Formula, Symmetry, Case, Method, Total magnetic moment per atom [μ_B/atom]
ZrTiMn4, -, "thin (10-10)-oriented layer, ≈12 Å thick, Mn → Cr substitution at the outermost Mn sites", DFT-PBEsol, 0.06
(110)-oriented cubic NaBa2RuO6 surface, Fm-3m, 5.8 Å thick film, DFT (r2SCAN), 0.10